First-principles data

Calculations on a defect pair of a Cu interstitial defect and a Sr-for-Hf substitution in monoclinic HfO2 (space group P2_1/c, No. 14) (charge +2, spin 1/2, about C1 symmetry, nucleus: Cu with 4 O at 1.81 to 1.83 Å and 2 Hf at 2.58 to 2.59 Å, part of the defect, 3.7 Å from the atom with the most spin) with PBEsol on HSE06 geometries yield a ∫(ρ↑ − ρ↓) dV over the atom's Voronoi cell of 0.000 electrons.
Calculations on a Pd-for-Si substitution in beta-Si3N4 (space group P6_3/m, No. 176) (charge -2, spin 1, about Cs symmetry, nucleus: Si with 4 N at 1.66 to 1.75 Å, 3.19 Å from the atom with the most spin, mean of 2 alike) with PBEsol on HSE06 geometries yield a ∫(ρ↑ − ρ↓) dV over the atom's Voronoi cell of 0.016 electrons.